Simulation summary

RhAu$_2$Zn$_6$ in C2/m by r²SCAN => density of states at the Fermi level with spin-orbit coupling 0.23 per eV per atom
Ba$_2$Zn$_4$Ge$_3$Bi in P$\bar{4}$m2 by r²SCAN => density of states at the Fermi level with spin-orbit coupling 0.19 per eV per atom
Y$_{10}$Ga$_3$Bi$_3$ in P$\bar{6}$2m by r²SCAN => density of states at the Fermi level with spin-orbit coupling 0.47 per eV per atom
alpha-BaCaAlF$_7$ by r²SCAN => second-order elastic constant C$_{46}$ 2.9 GPa
NaPu₄O₁₂ in P1̄ by r2SCAN+U => Na-site V$_{zz}$ 1.29 ×10²¹ V/m², EFG asymmetry parameter η at the Na site 0.91, absolute value of the nuclear quadrupole coupling constant of sodium 3.24 MHz, highest NQR transition frequency for Na 1.83 MHz
Li$_2$InRhO$_4$ in P2/m by r2SCAN+SOC => band gap E$_g$ including spin-orbit coupling (r2SCAN) 1.69 eV
KNpGeBr$_6$ in P$\bar{3}$1c by r2SCAN+rVV10 shifted to the HSE06 gap => refractive index for 589 nm light polarised normal to the c axis 1.91, n$_c$(589 nm) 1.89
LaAsS in Pnma by r²SCAN => As-site V$_{zz}$ -29.7 ×10²¹ V/m², EFG asymmetry parameter η at the As site 0.36, absolute value of the nuclear quadrupole coupling constant of arsenic 224 MHz, highest NQR transition frequency for As 114 MHz
CsPb(CO$_3$)F in P$\bar{6}$m2 by r²SCAN => effective mass of electrons in the (001) plane 1.5 m_0, effective mass of electrons along the crystallographic c axis 0.30 m_0
CaLaNi2Ge4 in Amm2 by r²SCAN => ratio of absorption cross-section to particle volume for a small sphere suspended in water at wavelengths of 400 to 700 nm 17 μm²/μm³, ratio of absorption cross-section to particle volume for a small sphere suspended in water at wavelengths of 700 to 1350 nm 8.2 μm²/μm³
CaPd$_8$Al$_4$ in I4/mmm by r²SCAN => interband part of Im ε(ω) at a photon energy of 3 eV 11, interband part of Im ε(ω) at a photon energy of 5 eV 4.7
GeVTe$_3$ in P$\bar{1}$ by r2SCAN+rVV10 => magnitude of the spin contribution to the vanadium magnetic moment in the presence of SOC 2.03 μB
La$_2$Ni$_3$AuGe$_4$ in P$\bar{4}$m2 by r²SCAN => ρλ along the worst axis 20.7 ×10⁻¹⁶ Ω m²
CoZn$_7$ in Fm$\bar{3}$m by r²SCAN => average Bader volume of Co 13.4 Å³, average Bader volume of Zn 13.3 Å³
Mg$_2$HfO$_4$ in Fd$\bar{3}$m by r²SCAN => pressure derivative of the band gap 32.5 meV/GPa, calculated slope of E$_g$ versus the natural logarithm of volume -5.13 eV, calculated a$_V$ (lowest direct gap) -6.24 eV, K 158 GPa
RbLiPtCl$_6$ in P312 by r2SCAN+rVV10 => ΔE$_f$ -1.39 eV atom⁻¹